DFT results

* Co₃NiPt₂ in P3m1: DFT (PBEsol) net magnetic moment μ 1.08 μB per atom
* Mn₃MoO₆ in R3̄: optB88-vdW+U net magnetic moment μ 1.50 μB per atom
* Co2AgAl3 in P3m1, on the lattice of Co2CuAl3: v2-sregTM net magnetic moment μ 0.54 μB per atom
* PdFeCl4 in I-4, spins up-down-up-down: DFT (PBEsol) net magnetic moment μ 0.00 μB per atom